{"compound": "ScIr2CuB2", "space_group": "#65", "method": "PET-OMat-S (machine-learned potential)", "Voigt–Reuss–Hill shear modulus [GPa]": 99.72, "Hill Young's modulus EH [GPa]": 257.9, "νH": 0.293, "vL (polycrystal) [km s⁻¹]": 5.475, "vt (polycrystal) [km s⁻¹]": 2.962, "elastic-constant Debye temperature TD [K]": 423.7}
{"compound": "CaAlGa3O7", "space_group": "#1", "method": "SevenNet-0 (machine-learned potential)", "Voigt–Reuss–Hill shear modulus [GPa]": 36.51, "Hill Young's modulus EH [GPa]": 97.82, "maximum zone-centre vibrational frequency of the computational cell [cm⁻¹]": 821.9, "mixing energy relative to CaGa4O7 and CaAl4O7 in the C2/c structure [meV per atom]": 0.039, "νH": 0.340, "vL (polycrystal) [km s⁻¹]": 6.194}
{"compound": "Ba2Ca2AgAu3Bi4", "space_group": "#8", "method": "PET-OMat-S (machine-learned potential)", "Voigt–Reuss–Hill shear modulus [GPa]": 19.44, "Hill Young's modulus EH [GPa]": 49.96, "maximum zone-centre vibrational frequency of the computational cell [cm⁻¹]": 161.0, "mixing energy relative to BaCaAu2Bi2 and BaCaAg2Bi2 in the P-3m1 structure [meV per atom]": -0.672, "νH": 0.285, "vL (polycrystal) [km s⁻¹]": 2.738}
{"compound": "BaZrN2", "space_group": "P4/nmm", "method": "PBEsol", "Voigt–Reuss–Hill shear modulus [GPa]": 40.34, "Hill Young's modulus EH [GPa]": 107.8, "stiffness matrix element C11 [GPa]": 161.3, "stiffness matrix element C12 [GPa]": 120.7, "stiffness matrix element C13 [GPa]": 75.66}